DFT results

r²SCAN predicts that Na2BaP2 (I4/mmm) has a cell volume per atom of 24.7 Å³/atom. PBEsol+D3 predicts that GeSiC2 (P-6m2) (at 4.5 GPa) has a calculated smallest valence-to-conduction band gap at the same k-point of 1.232 eV. PET-OMat-S (machine-learned potential) gives NbAg4 (I4/m) a bulk modulus B of 111 GPa. PBEsol predicts that Pb3S2Se (Cmcm) has a reciprocal of the direction-averaged inverse hole effective mass of 0.280 m_0. HSE06 predicts that BaSrLa2Pt8 (Immm) has a cell volume per atom of 24.0 Å³/atom. vdW-DF-cx gives VWCN (P3m1) a formation energy from the elements of -0.71 eV/atom. HSE06+D3(BJ) gives PtSe2I6 (P-1) (on the lattice of PtSe2Br6) a calculated band gap of 1.43 eV. PBEsol+DMFT predicts that TiPtSi (Pnma) has a calculated band gap of 0.00 eV. r²SCAN gives BaMnWO6 (P312) (+1% uniaxial strain along [11-20]) a maximum site-projected spin moment of 2.655 μB, a strain-induced change in total energy of 0.638 meV/atom and a σ (uniaxial, tension positive) of 1.427 GPa. r²SCAN predicts that Co3CuAl2 (P4mm) (-3% biaxial strain in the (001) plane) has a min. optical phonon freq. at Γ (imag. as negative) of 140.8 cm^-1. PBEsol gives Mo2VN3 (Amm2) a min. optical phonon freq. at Γ (imag. as negative) of 157.4 cm^-1, an electron-phonon coupling constant λ of 0.572 and an electron MFP at 300 K of 5.075 nm. MS-PBEl gives K2AsOF5 (I4mm) a calculated band gap of 3.69 eV. PET-OMAD-S (machine-learned potential) predicts that LaIrGaN (P4/nmm) has a Hill-averaged shear modulus G_H of 45.88 GPa, a polycrystalline Young's modulus (Hill) of 123.2 GPa, a C11 of 185.7 GPa, a C12 of 78.92 GPa, a C13 of 103.0 GPa and a C33 of 251.9 GPa. r²SCAN predicts that Cd4As5P3 (P2) has an effective mass of electrons of 0.25 m_0. PBEsol predicts that CaIrSn (P4/nmm) (remark: without LO-TO splitting) has a maximum zone-center phonon frequency (no LO-TO splitting) of 208 cm^-1. vdW-DF2 gives As5P3 (P1) a reciprocal of the direction-averaged inverse hole effective mass of 0.374 m_0 and an alloy formation energy referenced to the Cmce phases of phosphorus and arsenic of 36.78 meV/atom. DD-RSH-CAM gives NaMg4Sb3 (R-3m) a calculated smallest valence-to-conduction band gap at the same k-point of 1.423 eV. PET-OMat-S+D3(BJ) (machine-learned potential) gives InAu2AsSe4 (P1) a min. optical phonon freq. at Γ (imag. as negative) of 29.28 cm^-1. PBEsol gives Zr2TiV3O2 (Imm2) a formation energy from the elements of -1.21 eV/atom. PET-OMat-S (machine-learned potential) gives CaYPt2 (P4/mmm) (-1.5% uniaxial strain along [001]) a strain-induced change in total energy of 1.131 meV/atom and a σ (uniaxial, tension positive) of -1.099 GPa. rVV10 predicts that Ca3Zn2P4 (C2/m) (remark: doubtful: it includes the strain energy of another functional's geometry) has a formation energy from the elements of -0.88 eV/atom. SevenNet-l3i5 (machine-learned potential) gives Mo2Co5NiAl4 (I4/mmm) a bulk modulus B of 210 GPa. PET-OMat-S+D3(BJ) (machine-learned potential) gives Te2As2S (R-3m) a Hill-averaged shear modulus G_H of 24.61 GPa, a polycrystalline Young's modulus (Hill) of 62.78 GPa, a C11 of 115.6 GPa, a C12 of 28.46 GPa, a C13 of 22.35 GPa and a C33 of 61.86 GPa. HSE06 predicts that RbLiMg3O4 (Cm) (on the lattice of RbLiCd3O4) has an average nearest-neighbor distance ⟨d_NN⟩ of 2.152 Å and a first-shell ⟨d⟩ at the Mg site of 2.155 Å.